Calculated properties

r2SCAN gives Ca2SiO4 (space group C2/c, No. 15) a first-neighbor distance r(Si–O) of 1.63 angstrom and a first-neighbor distance r(Ca–O) of 2.24 angstrom.
HSE06 predicts that AgAl(SeO3)2 (space group Pna21) has a calculated electronic band gap of 4.75 eV.